| Formula | System | Functional | Remark | BE(Br 3d5/2) relative to E_vac of the surface prior to adsorption (single-line experimental calibration) [eV] |
|---|---|---|---|---|
| amorphous Ta₂O₅ with 4.7 OH groups/nm² | Br atom (bonded to Ta of the surface; accepting an H bond from O) of reacted HBr (split into Br (on Ta) and H (on O)), 0.79 nm⁻² coverage | PBEsol ΔSCF on r2SCAN+rVV10 geometries | its lab check passed, but had no case like this; one small patch, and a learned potential made the glass; the surface is metastable, as it has a lower form; other products may be lower | 73.20 |
| AlN (0001) face with adsorbed fluorine (F/top-layer Al atomic ratio = 0.75) | Br atom (bonded to H, and to Al of the surface; donating an H bond to F) of intact adsorbed HBr, 1.00 nm⁻² coverage | r2SCAN ΔSCF on r2SCAN+rVV10 geometries | its lab check passed, but had no case like this; the slab has an unscreened polarization field; the slab's own field lowers the top's lines by roughly 0.55 eV against the substrate's; at best metastable, as a reacted form is lower; a bond of the surface opens | 76.84 |